DFT results

An N atom (in a molecule with no bond to the surface; bonded to 2 H and C; accepting an H bond from O, donating an H bond to O) of intact adsorbed BuNH2 on hydroxylated alpha-phase Al2O3 (0001) with 15.3 × 10¹⁴ bridging OH groups per cm² (adsorbed at a surface density of 0.73 × 10¹⁴ per cm²) was studied in PBEsol ΔSCF on r2SCAN+rVV10 geometries, where its BE(N 1s) relative to E_vac of the surface prior to adsorption (single-line experimental calibration) equals 403.88 eV.

Within ωB97M-V/SMD//B3LYP-D4 with no outer waters, the formation of [Ga(C6H15NO3)(H2O)5]³⁺ from [Ga(H2O)6]³⁺ and C6H15NO3 in water with loss of H2O (ligand, in any protonation state: triethanolamine) (remark: this method missed its lab check; the method's mean absolute error on like measurements is 9.3 log units) is found to have a log K for binding at 25 °C of 12.7 and a standard Gibbs free energy of reaction at 25 °C of -72.7 kJ/mol.

An O atom (bonded to H and Si, and to Hf of the surface; donating an H bond to O) of intact adsorbed SiMe3(OH) on monoclinic HfO2(-111) hydroxylated to 2.3 bridged and 2.3 terminal OH groups/nm² (adsorbed at a surface density of 0.76 × 10¹⁴ per cm²) was studied in r2SCAN+rVV10, where its length of the O–H bond equals 1.02 Å, its length of the O–Si bond equals 1.68 Å, its adsorbate–substrate bond distance d(O–Hf) equals 2.26 Å, its d(H···O) of the donated H-bond equals 1.54 Å and its height relative to the topmost heavy atom of the surface before adsorption equals 0.4 Å.

Within LC-ωPBE-D3(BJ)/SMD//B3LYP-D4, the aqueous cleavage of the Si-O bond of Si(OH)3-OSO2OH (a cluster model of SiO2 in sulfuric acid) by H2PO4⁻ (associative attack at 1 molar etchant, with 3 more water molecules included explicitly) (remark: this method missed its lab check; the change with temperature is unreliable) is found to have a base-10 logarithm of the per-bond Eyring rate in s⁻¹ at 80 °C and an etchant concentration of 1 mol L⁻¹ of 8.7 and a base-10 logarithm of the per-bond Eyring rate in s⁻¹ at 160 °C and an etchant concentration of 1 mol L⁻¹ of 9.4.

Sn-site Ca (CaSn) in rutile SnO2 (M_tot = 2 μ_B at q = +2, M_tot = 3 μ_B at q = +1, metastable state at q = +2) was studied in DD-r2SCAN (remark: may be a broken-symmetry spin state; the spin is unsure; the carrier's state changes on the way, so the curve is extrapolated; from an extrapolated curve; such barriers missed their lab check, and real ones can be far lower), where its classical electron trapping barrier from configuration-coordinate potential energy curves, defect charge +2 before capture equals 0.74 eV and its Marcus barrier for electron capture in charge state +2 equals 0.86 eV.

Within optB88-vdW//rev-vdW-DF2, the elementary step CHOH* → HCO* + H* at the Si/Ti-terminated (0001) surface of Ti5Si3 (remark: not checked against measurements; the program warned about an electronic state) is found to have a reaction energy with each species adsorbed separately of -2.33 eV.

Within r2SCAN on HSE06 geometries, In-site Rh (RhIn) in bixbyite In2O3 (No. 206) (charge +2, spin 1, on the In site with 6 O at a mean 2.18 Å, about Ci symmetry) is found to have a net unpaired spin on all indium atoms combined of 0.02 electrons, a net unpaired spin on all oxygen atoms combined of 0.89 electrons and a net unpaired spin on all rhodium atoms combined of 1.08 electrons.

Within r2SCAN with a full core hole, an O atom (neighbours Ga at 1.88 Å (which has 5 O), Ga at 1.90 Å (4 O), Ga at 1.92 Å (4 O)) in amorphous ternary oxide containing indium and gallium in a mole ratio of 1 to 2 (sample 4, generated by quenching, no defect introduced, smeared by 1 eV, energy axis anchored to the peak position measured for ZnO) (remark: such values missed their lab check; a learned potential made the glass) is found to have an O K-edge absorption onset at a cross section of 0.25 Mb of 532.64 eV, a center of gravity of the O K-edge absorption from 528 to 548 eV of 538.54 eV, an energy position of peak 1 of 4 in the O K-edge X-ray absorption near-edge structure of 535.0 eV, a position of the 2nd of 4 oxygen K-edge absorption peaks of 537.2 eV, a position of the 3rd of 4 oxygen K-edge X-ray absorption peaks of 539.8 eV and a position of the 4th of 4 absorption peaks at the O K edge of 544.5 eV.

Within DFT-r2SCAN, a Ga atom (bonded to 5 O; 3.56 Å from the defect) at interstitial H (charge -1; as H on metal; nearest metals In at 1.8 Å, In at 2.3 Å, In at 2.7 Å, In at 3.0 Å and Ga at 3.2 Å) in amorphous phase of In-Ga-Zn-O with 3:1:1 cation stoichiometry (remark: not checked against measurements; a learned potential made the glass; usually not the lowest form at this charge; without the cell's charged background, about 0.2 eV higher per unit of positive charge; with the core hole its sign may differ) is found to have a Ga 1s XPS binding energy shift (initial-state approximation) referenced to the mean of all Ga sites in the defect-free film of 0.19 eV and an initial-state ΔBE(Ga 1s) vs. the same atom without the defect of 0.05 eV.

The C-Ti pair (CSi–TiSi) in β-Si3N4 (No. 176) (M_tot = 1 μ_B at q = -1, M_tot = 0 μ_B at q = -2, metastable state at q = -1) was studied in r2SCAN + one-dimensional multiphonon theory with HSE06 coupling (remark: the spin is unsure; depends on where the coupling is taken; such values missed their lab check badly, and real capture can be far faster), where its σ_n (direct multiphonon, 300 K, q = -1) equals 1.8e-18 cm².

Ni-site In (InNi) in Ni2Al3 (No. 164) was studied in DFT-r2SCAN, where its q_Bader(In) equals -1.33 e, its μ(In) equals 0 μB, its Ω_rel equals 15.6 Å^3, its minimum In-Al distance equals 2.55 Å and its minimum In-Ni distance equals 2.72 Å.

Nb diffusion along the Σ17 (530)[001] symmetric tilt grain boundary in bcc Mo was studied in DFT-PBEsol (remark: the same calculation in r2SCAN missed its lab check), where its diffusion activation energy along [001], including any defect formation equals 3.08 eV and its diffusion activation energy along [3-50], including any defect formation equals 3.35 eV.

Within PBEsol on HSE06 geometries, the Al-Sc pair (AlZr–ScZr) in monoclinic ZrO2 (No. 14) (charge -1, spin 1/2, about C1 symmetry, nucleus: Zr with 7 O at 2.05 to 2.31 Å, 2.31 Å from the atom with the most spin) (remark: this charge is never the stable one; the isotropic part lacks core polarization) is found to have a Zr-91 spin-dipolar hyperfine constant A_dip (A∥ = A_iso + 2A_dip) of 0.43 MHz.

Within HSE06-D3(BJ)//r2SCAN+rVV10 with a ωB97M-V cluster correction, the etch step H2O2(g) → H2O (near the surface, with no covalent bond to it) + O (on the site's own Si and its neighbour H), with the surface's Si-H parted (the first reaction of H2O2 near the Si-Si back bond of (*Si)(*SiH)2SiH) on H-covered Si(110) with one adatom bound to each topmost Si (1.25 nm² surface cell) (remark: not checked against measurements) is found to have an energy change on adsorption of the intact reactant (negative if bound) of -0.17 eV and a ΔE_rxn from isolated reactants to product of -4.48 eV.

An ordered monolayer of C6H6O (R-OH → RO* + ½ H2, R = phenyl) on clean NiAl(110) surface (coverage 3.46 molecules nm⁻², 2 per surface cell) was studied in rev-vdW-DF2 (remark: this kind of calculation missed its lab check; such changes were mostly too negative), where its coating-induced work function change equals -1.16 eV.

Ga diffusion along the Σ7 (21-30)[0001] symmetric tilt grain boundary in hcp Ru was studied in DFT-PBEsol (remark: the same calculation in r2SCAN missed its lab check), where its E_m(Ga_Ru–V_Ru) along [4-510] equals 2.77 eV.